Computed values

## Al₂SiO₅ (space group Cmc2₁)
r2SCAN results
shear modulus: 41 GPa
Young's modulus: 107 GPa
lab value: Al2SiO5 (sillimanite, Pnma): shear modulus 91.5 GPa (single crystal, 298 K, isotropic average), Young's modulus 235.9 GPa

## ordered Ge₀.₉Si₀.₁ (space group I-4)
r2SCAN results
shear modulus: 57 GPa
Young's modulus: 136 GPa